Q: What does r2SCAN + T-matrix and Boltzmann transport give for Cu on C's site in 3C-SiC [F-43m] (charge +3, Cu relaxed off the site, like an interstitial beside a vacancy, no free-carrier scattering, 1e20 defects/cm³) (remark: this method missed its lab check on dopants that give free carriers; the defect's scattering is probably a little low; may not be converged in the phonon mesh)?
A: The drop in κ$_{lat}$ at room temperature is 65 % and the thermal resistivity increment ΔW (300 K) is 3.6 m K/kW.